Calculations on Pt3W [No. 139] with DFT (PBE) yield a formation energy from the elements of -0.24 eV/atom.

Calculations on O5Ta2 [No. 12] (started as C2/m) with revPBE (remark: doubtful: it includes the strain energy of another functional's geometry) yield a formation energy from the elements of -2.60 eV/atom. In experiments on O5Ta2 (phase not stated), the formation enthalpy is -2040 kJ/mol (298 K).

Calculations on rock-salt SnS [Fm-3m] with DFT-LDA (remark: doubtful: it includes the strain energy of another functional's geometry) yield a formation energy from the elements of -0.52 eV/atom. In the lab, SnS (Pnma) shows a formation enthalpy of -100 kJ/mol (298 K).

Calculations on AlO3Sc [No. 8] with DFT (r2SCAN) yield a formation energy from the elements of -3.48 eV/atom.

Calculations on CaO3Ti [No. 63] with WC (remark: doubtful: it includes the strain energy of another functional's geometry) yield a formation energy from the elements of -3.36 eV/atom. In the lab, CaO3Ti (perovskite, Pnma) shows a formation enthalpy of -1660.8 kJ/mol (298 K).

With DFT (PBE), we obtain for NbO4Sb [No. 14] (remark: doubtful: it includes the strain energy of another functional's geometry) a formation energy from the elements of -2.03 eV/atom.

Calculations on Ca2OsO4 [Cmce] with rSCAN (remark: doubtful: it includes the strain energy of another functional's geometry) yield a formation energy from the elements of -2.31 eV/atom.

Calculations on kesterite-type Cu2GeSe4Zn with PBE+D3(BJ) (remark: doubtful: it includes the strain energy of another functional's geometry) yield a formation energy from the elements of -0.31 eV/atom.